In<sub>2</sub>Ga<sub>2</sub>Se<sub>3</sub>Te (Fmm2), shear strain of +1.8% between the [010] and [001] directions / DFT (PBEsol) / energy relative to the unstrained cell: 0.357 meV/atom / shear stress: 0.264 GPa
Cd<sub>2</sub>ZnS<sub>3</sub> (I-4m2), ε<sub>biax</sub> = +1.5% in the (001) plane / Stillinger-Weber (force field) / energy relative to the unstrained cell: 3.931 meV/atom / mean in-plane stress, positive in tension: 1.792 GPa
Ti<sub>3</sub>W<sub>3</sub>Ru<sub>7</sub> (R3m), ε<sub>biax</sub> = -1.2% in the (0001) plane / PET-OMat-S (machine-learned potential) / energy relative to the unstrained cell: 4.335 meV/atom / mean in-plane stress, positive in tension: -3.898 GPa
γ-Si3N4 (Fd-3m), +5.4% shear strain between [001] and [110] / AM05 / energy relative to the unstrained cell: 25.40 meV/atom / shear stress: 18.06 GPa
CdZnO<sub>2</sub> (R3m), ε<sub>biax</sub> = +1% in the (0001) plane / PBE+D3(BJ) / energy relative to the unstrained cell: 1.341 meV/atom / mean in-plane stress, positive in tension: 1.515 GPa
GdOBr (P4/nmm), -3% biaxial strain in the (001) plane, other dimensions held / SevenNet-l3i5+D3(BJ) (machine-learned potential) / energy relative to the unstrained cell: 19.69 meV/atom / mean in-plane stress, positive in tension: -5.550 GPa
Hf<sub>2</sub>TiN<sub>3</sub> (Immm), ε<sub>biax</sub> = -1.6% in the (001) plane / PET-OMat-S (machine-learned potential) / energy relative to the unstrained cell: 8.945 meV/atom / mean in-plane stress, positive in tension: -8.245 GPa
15R-SiC, +2.4% (0001) biaxial strain, out-of-plane dimension fixed / Vashishta (force field) / energy relative to the unstrained cell: 18.32 meV/atom / mean in-plane stress, positive in tension: 10.95 GPa
SnSi<sub>7</sub> (R3m), ε<sub>biax</sub> = +2% in the (0001) plane / GFN1-xTB (tight binding) / energy relative to the unstrained cell: 8.687 meV/atom / mean in-plane stress, positive in tension: 2.877 GPa
rock salt AgCl, ε<sub>biax</sub> = -1% in the (001) plane / r²SCAN+D3(BJ) / energy relative to the unstrained cell: 1.186 meV/atom / mean in-plane stress, positive in tension: -0.847 GPa
L12 LaPd<sub>3</sub>, -3% (001) biaxial strain, out-of-plane dimension fixed / PET-MAD-S 1.6 (machine-learned potential) / energy relative to the unstrained cell: 27.55 meV/atom / mean in-plane stress, positive in tension: -8.606 GPa
clinoenstatite (MgSiO<sub>3</sub>) (P2<sub>1</sub>/c), shear strain of +2.25% between the [010] and [001] directions / rigid-ion Morse (force field) / energy relative to the unstrained cell: 1.166 meV/atom / shear stress: 1.544 GPa